Computed values

Calculations on a Fm-3m CaF2(111)/P-3m1 ZrS2(0001) junction with r2SCAN+rVV10 with HSE06 band edges yield an Ev(CaF2) - Ev(ZrS2) of -2.74 eV and an Ec(CaF2) - Ec(ZrS2) of 5.08 eV.
Calculations on Pnma Rb2ZnCl4(001) on P63mc MgTe(10-10) with r2SCAN+rVV10 yield a work of separation W_sep of 0.326 J m-2, a minimum interfacial distance of 2.43 angstrom and a dipole-induced potential shift at the interface of -1.52 eV.
Calculations on P6/mmm SrAg5(0001) grown on Pbcm CaNb2O4(010) with r2SCAN+rVV10 yield a minimum interfacial distance of 2.95 angstrom and a dipole-induced potential shift at the interface of 1.69 eV.
With r2SCAN+rVV10, we obtain for P63/mmc CaIn2P2(0001) on Pnma La2TiO5(001) a work of separation W_sep of 1.07 J m-2, a minimum interfacial distance of 2.08 angstrom and a dipole-induced potential shift at the interface of 1.22 eV.
With r2SCAN+rVV10, we obtain for P42/mnm CoGa3(001) grown on I-42m Cu2CdGeTe4(001) a minimum interfacial distance of 2.41 angstrom and a dipole-induced potential shift at the interface of 0.0263 eV.
With r2SCAN+rVV10, we obtain for C2/m Ni3Sn4(100) grown on P-3m1 PtSe2(0001) a work of separation W_sep of 1.24 J m-2, a minimum interfacial distance of 2.21 angstrom and a work function difference (Ni3Sn4 minus PtSe2) of -0.746 eV.
Calculations on the NbC/BeTe(110) metal-semiconductor junction with r2SCAN with HSE06 band edges (remark: this method failed a lab check: a barrier's change between two contacts on one III–V crystal; this method failed a lab check: a barrier's change between two nitrides or other such compounds on Si or Ge) yield an electron Schottky barrier of 1.56 eV and a hole Schottky barrier of 0.847 eV.
With r2SCAN+rVV10, we obtain for I-42d ZnSnAs2(100) grown on P4/nmm Bi2OS2(001) a work of separation W_sep of 0.405 J m-2, a minimum interfacial distance of 2.52 angstrom and a dipole-induced potential shift at the interface of 0.00757 eV.
Calculations on a P63/mmc LaSeF(10-10)/P63/mmc YSF(10-10) junction with r2SCAN+rVV10 with HSE06 band edges yield an Ev(LaSeF) - Ev(YSF) of 0.821 eV and an Ec(LaSeF) - Ec(YSF) of -0.264 eV.
Calculations on a P3121 Se(10-10)/P42/mnm ZnF2(100) junction with r2SCAN+rVV10 with HSE06 band edges yield an Ev(Se) - Ev(ZnF2) of 4.22 eV and an Ec(Se) - Ec(ZnF2) of -0.357 eV.
Calculations on a P63/mmc WSe2(0001)/Cmcm BaPdS2(010) junction with r2SCAN+rVV10 with HSE06 band edges yield an Ev(WSe2) - Ev(BaPdS2) of -0.387 eV and an Ec(WSe2) - Ec(BaPdS2) of -0.173 eV.
With r2SCAN+rVV10, we obtain for F-43m YPtSb(110) grown on P42/mnm SnO2(100) a work of separation W_sep of 1.67 J m-2, a minimum interfacial distance of 2.05 angstrom and a dipole-induced potential shift at the interface of -2.16 eV.
Calculations on I4/mcm CuAl2(211) grown on I41/amd Mo2N(101) with r2SCAN+rVV10 yield a minimum interfacial distance of 2.56 angstrom and a work function difference (CuAl2 minus Mo2N) of 0.571 eV.
With r2SCAN+rVV10 with HSE06 band edges, we obtain for the P63/mmc Mg(0001)/Fm-3m Rb2Se(111) contact (remark: this method failed a lab check: a barrier's change between two metals on one substrate) an electron Schottky barrier of 1.37 eV and a hole Schottky barrier of 1.26 eV.
With r2SCAN+rVV10, we obtain for Fm-3m Pd(110) grown on I-42d CdSnP2(110) (remark: this method failed a lab check: work of separation) a work of separation W_sep of 3.23 J m-2.
With r2SCAN+rVV10, we obtain for Ia-3 In2O3(100) grown on Aea2 Si2CN4(100) a work of separation W_sep of 1.70 J m-2, a minimum interfacial distance of 1.60 angstrom and a dipole-induced potential shift at the interface of 0.247 eV.
With r2SCAN+rVV10 with HSE06 band edges, we obtain for an Immm Na2PtO2(001)/Pa-3 RuTe2(110) junction an Ev(Na2PtO2) - Ev(RuTe2) of 0.0475 eV and an Ec(Na2PtO2) - Ec(RuTe2) of 2.54 eV.
With r2SCAN+rVV10 with HSE06 band edges, we obtain for Fm-3m Cu(100) on C2/c Y2GeO5(110) (remark: this method failed a lab check: a barrier's change between two metals on one substrate) an electron Schottky barrier of 2.38 eV and a hole Schottky barrier of 3.48 eV.
With r2SCAN+rVV10, we obtain for Fm-3m Au(100) grown on F-43m CdTe(100) a minimum interfacial distance of 2.71 angstrom and a dipole-induced potential shift at the interface of -0.461 eV.
Calculations on I41/amd Sn(100) grown on P63/mcm Sc5Ge3(10-10) with r2SCAN+rVV10 yield a work of separation W_sep of 2.05 J m-2, a minimum interfacial distance of 2.93 angstrom and a work function difference (Sn minus Sc5Ge3) of 0.968 eV.
Calculations on I41/a BaMoO4(001) grown on C2/m Al2O3(100) with r2SCAN+rVV10 yield a work of separation W_sep of 0.933 J m-2, a minimum interfacial distance of 1.98 angstrom and a dipole-induced potential shift at the interface of -0.959 eV.
Calculations on monolayer BiOBr on Nb2CS2 with r2SCAN+rVV10 with HSE06 band edges (remark: this method failed a lab check: a barrier's change between two contacts, against spectra) yield an electron Schottky barrier of 0.832 eV and a hole Schottky barrier of 2.28 eV.
With r2SCAN+rVV10, we obtain for Fm-3m CaO(100) on P3221 SiO2(10-11), fit 2 a minimum interfacial distance of 1.65 angstrom.
With r2SCAN+rVV10 with HSE06 band edges, we obtain for the Fd-3m LaRh2(110)/F-43m CdTe(110) contact (remark: this method failed a lab check: a barrier's change between two metals on one substrate) an electron Schottky barrier of 0.173 eV and a hole Schottky barrier of 1.12 eV.
Experimentally, TaSi2 (P6422) has a density of 9.06 g/cm³. With r²SCAN, we obtain for C40 TaSi2 a crystallographic density Dx of 9.11 g/cm^3, a signed distance to the hull of all other phases (positive above) of -104 meV atom⁻¹, a cohesive energy of 6.22 eV atom⁻¹ and a DOS at EF of 0.31 per eV per atom.
Calculations on Pm-3m Ca3SnO(110) grown on F-43m AlAs(110) with r2SCAN+rVV10 yield a work of separation W_sep of 0.909 J m-2, a minimum interfacial distance of 2.71 angstrom and a dipole-induced potential shift at the interface of -1.98 eV.
Calculations on I4/mmm CaO2(001) on P21/c La2SiO5(100) with r2SCAN+rVV10 yield a work of separation W_sep of 0.978 J m-2, a minimum interfacial distance of 2.32 angstrom and a dipole-induced potential shift at the interface of 0.775 eV.
With r2SCAN+rVV10 with HSE06 band edges, we obtain for Pa-3 PtAs2(110) on Fm-3m Mg2Sn(110) an Ec(PtAs2) - Ec(Mg2Sn) of 0.158 eV.
Calculations on the Fd-3m MgCu2(111)/Pnma SrCO3(100) contact with r2SCAN+rVV10 with HSE06 band edges (remark: this method failed a lab check: a barrier's change between two metals on one substrate) yield an electron Schottky barrier of 1.62 eV and a hole Schottky barrier of 4.78 eV.
With r2SCAN+rVV10 with HSE06 band edges, we obtain for a F-43m AlAs(110)/F-43m InP(110) junction an Ev(AlAs) - Ev(InP) of -0.204 eV and an Ec(AlAs) - Ec(InP) of 0.394 eV.
Calculations on the P4/nmm HfSiS(001)/I4/mmm Ca4Bi2O(001) contact with r2SCAN+rVV10 with HSE06 band edges (remark: this method failed a lab check: a barrier's change between two metals on one substrate) yield an electron Schottky barrier of 1.51 eV and a hole Schottky barrier of -0.585 eV.
Calculations on Pm-3m YAg(110) grown on Pbcn W2C(010) with r2SCAN+rVV10 yield a work of separation W_sep of 3.97 J m-2, a minimum interfacial distance of 2.30 angstrom and a work function difference (YAg minus W2C) of -1.29 eV.